First-principles data

Al at the coincidence interface of Ir(111) with bcc Ta(110), one solute atom per 0.77 nm², matched at 6:5 surface cells, rotated by 19.5°, Ta strained by 0.8% and -1.3%; PBEsol (remark: not checked against measurements; an idealized interface, with no sites tried inside the Ta); ΔE<sub>seg</sub> for the most stable segregation site, bulk Ir substitutional reference (negative = attractive): -0.06 eV